First-principles data

Crystal & Case & Functional & Remark & Result \\
\hline
threefold-coordinated Ga atom with one dangling bond and three N neighbours, near the interface between SiO$_2$ and the polar faces of GaN & 0.7 Å into the GaN from interface 1, the Ga face, (0001), of GaN against SiO2, total charge 0, reaction: among the atoms of Ga-H + H′2, a step that breaks Ga-O, Ga-H and H-H and forms Ga-H and H-H & r2SCAN + harmonic transition-state theory & one path at one site in one model; a more direct path may be much lower; only H's modes are counted, with one too many at the saddle; no tunnelling; not checked against measurements & forward kinetic isotope effect, k$_H$/k$_D$, at 125 °C 1.6; forward kinetic isotope effect, k$_H$/k$_D$, at 400 °C 1.5 \\
interface-adjacent O vacancy for o-HfO$_2$(100) on a-SiO$_2$ & 1.9 Å into the amorphous SiO2 from interface 1, total charge 0, reaction: Si-Si + H2 → Si-H + H-Si & r2SCAN + harmonic transition-state theory & one path at one site in one model; may include a change elsewhere in the stack; only H's modes are counted; no tunnelling; not checked against measurements & forward kinetic isotope effect, k$_H$/k$_D$, at 125 °C 1.8; forward kinetic isotope effect, k$_H$/k$_D$, at 400 °C 1.9 \\
an O vacancy near the interface of orthorhombic Hf0.5Zr0.5O2(100) on amorphous Al2O3 & 5.1 Å into the amorphous Al2O3 from interface 1, total charge +1, reaction: H in the O vacancy → the vacancy + H on a nearby anion & r2SCAN + harmonic transition-state theory & one path at one site in one model; an end point may not be fully relaxed; only H's modes are counted; no tunnelling; not checked against measurements & forward kinetic isotope effect, k$_H$/k$_D$, at 125 °C 1.6; forward kinetic isotope effect, k$_H$/k$_D$, at 400 °C 1.5; kinetic isotope effect on the reverse rate constant, k$_H$/k$_D$, at 125 °C 4.1; kinetic isotope effect on the reverse rate constant, k$_H$/k$_D$, at 400 °C 2.5 \\
Si(001)/SiO$_2$ interface, model 3 & Si dangling bond (backed by three Si, a centre of the Pb family) near the interface, 0.9 Å into the Si from interface 1, total charge 0, reaction: Si-H + H2O → Si-OH + H2 & r2SCAN + harmonic transition-state theory & one path at one site in one model; the reactants have a lower arrangement; only H's modes are counted; no tunnelling; not checked against measurements & forward kinetic isotope effect, k$_H$/k$_D$, at 125 °C 4.7; forward kinetic isotope effect, k$_H$/k$_D$, at 400 °C 2.7 \\
Si dangling bond (backed by one Ge, one O and one Si) near the interface of HfO$_2$/SiO$_2$ on Si$_{0.5}$Ge$_{0.5}$(001) strained to Si & 0.7 Å into the Si0.5Ge0.5 from interface 1, the upper (001) face of Si0.5Ge0.5 against SiO2, total charge +1, reaction: Si-H + H in a bond of the channel → bare Si + H2 & r2SCAN + harmonic transition-state theory & one path at one site in one model; only H's modes are counted; no tunnelling; the same calculation in HSE06 missed its lab check & forward kinetic isotope effect, k$_H$/k$_D$, at 125 °C 2.4; forward kinetic isotope effect, k$_H$/k$_D$, at 400 °C 1.8; kinetic isotope effect on the reverse rate constant, k$_H$/k$_D$, at 125 °C 2.3; kinetic isotope effect on the reverse rate constant, k$_H$/k$_D$, at 400 °C 2.1 \\
O vacancy near the interface of amorphous Al$_2$O$_3$ on single-layer WSe$_2$ & 1.7 Å into the amorphous Al2O3 from interface 1, total charge +2, reaction: H in the O vacancy + H on a nearby anion → the vacancy + H2 & r2SCAN+rVV10 + harmonic transition-state theory & one path at one site in one model; may include a change elsewhere in the stack; a higher saddle may be missing; an end point may not be fully relaxed; more than one step, with one saddle converged; the reactants have a lower arrangement; only H's modes are counted, with one too many at the saddle; no tunnelling; not checked against measurements & forward kinetic isotope effect, k$_H$/k$_D$, at 125 °C 0.8; forward kinetic isotope effect, k$_H$/k$_D$, at 400 °C 0.9 \\
As dangling bond (backed by three Ga) near the interface of HfO$_2$ on GaAs(110) & 1.2 Å into the GaAs from interface 2, the lower (110) face of GaAs against HfO2, total charge 0, reaction: As• + NH3 → As-NH2 + H & r2SCAN + harmonic transition-state theory & one path at one site in one model; the released atom ends up bonded, not free; more than one step, with one saddle converged; only H's modes are counted, with one too many at the saddle; no tunnelling; not checked against measurements & forward kinetic isotope effect, k$_H$/k$_D$, at 125 °C 3.0; forward kinetic isotope effect, k$_H$/k$_D$, at 400 °C 1.7; kinetic isotope effect on the reverse rate constant, k$_H$/k$_D$, at 125 °C 0.9; kinetic isotope effect on the reverse rate constant, k$_H$/k$_D$, at 400 °C 0.9 \\